Calculated properties

[r2SCAN meta-GGA] Co6HfGe4 (space group P-6m2, no. 187): DOS near E_F (about ±0.4 eV) = 0.703 states/eV per atom
[r²SCAN+rVV10] La6RhCo (space group R-3): DOS near E_F (about ±0.4 eV) = 1.098 states/eV per atom